DFT results

Task: estimate the r2SCAN on HSE06 geometries result for W on Hf's site in HfO2 (Pca21) (charge +1, spin 1/2, about C1 symmetry, nucleus: Hf with 7 O at 2.03 to 2.30 Å, 3.93 Å from the atom with the most spin) (remark: hardly checked against measurements for such a metal; the electron may be partly the host's own; the isotropic part lacks core polarization).
Answer: isotropic hyperfine coupling constant of ¹⁷⁷Hf 6.23 MHz and ¹⁷⁷Hf anisotropic hyperfine parameter b (A∥ = a + 2b) 0.57 MHz